- Ta(110) (clean surface), ordered monolayer of the carboxylic acid C8H8O2 (R-COOH → RCOO* + ½ H2, R = benzyl): r2SCAN+rVV10 on rev-vdW-DF2 geometries (remark: this kind of calculation missed its lab check; at one density or more, a carboxylate has bent over, and binds through its carbon too) packing density with the lowest energy per molecule (out of 3.72, 4.35 and 5.21) 3.72 molecules/nm²
- gas-phase dissociative ionization e⁻ + S(OiPr)2 → S(OiPr)⁺ + OiPr + 2 e⁻: B2GP-PLYP-D3(BJ)//ωB97X-D3(BJ) (remark: not checked against measurements) thermochemical threshold energy at 0 K 11.05 eV